Computed values

gaseous RhClI2 was studied in PW6B95-D3(BJ)//ωB97X-D3(BJ) (remark: a ground state's spin is unsure), where its relative energy of the triplet state (singlet taken as zero) equals 6.0 kJ/mol.